Computed values

[HSE06] Ta₂Sn [#139] (remark: doubtful: it includes the strain energy of another functional's geometry): ΔEf = -0.1 eV/atom